Simulation summary

With DFT-PBE, we obtain for the (100) D022 titanium trialuminide surface (3.8 Å thick layer) a WF of 4.25 eV.
Calculations on the (001) surface of AuSn2 in I4/mmm (12.9 Å film) with DFT (LDA) yield a WF of 4.56 eV.
Calculations on the (010) surface plane of Mo2C (molybdenum hemicarbide) in Pbcn (12.1 Å thick layer) with revPBE yield a WF of 3.61 eV. As measured, Mo2C (phase not stated) has a work function of 4.74 eV.
Calculations on the (10-10) dhcp aluminium surface (9.9 Å thick layer) with DFT (LDA) yield a WF of 4.00 eV. Experiment gives Al (fcc, Fm-3m) a work function of 4.19 eV.
With DFT (LDA), we obtain for the (001) ReSTe surface in F-43m (10.2 Å thick layer) a WF of 4.75 eV.
With rev-vdW-DF2, we obtain for the (100) Hf3Ge2 surface in P4/mbm (14.2 Å thick layer) a WF of 4.09 eV.
Calculations on the (001) η-Sn4Au surface in Ccce (13.1 Å thick layer) with PW91 yield a WF of 4.16 eV.
With DFT-PBEsol, we obtain for the (111) δ′-Al3Li surface in Pm-3m (4.6 Å thick layer) a WF of 3.93 eV.